Simulation summary

r2SCAN meta-GGA run on B₆LuTa₂ (P6/mmm) finished: density ρ = 11.53 g/cm³, energy relative to competing phases = 18 meV per atom, crystal binding energy relative to isolated atoms = 7.18 eV/atom, electronic DOS g(EF) = 0.19 per eV per atom
r2SCAN+rVV10 run on As₅Na₂S₉Tl (P1) finished: density ρ = 3.63 g/cm³, energy relative to competing phases = 38 meV per atom, crystal binding energy relative to isolated atoms = 3.23 eV/atom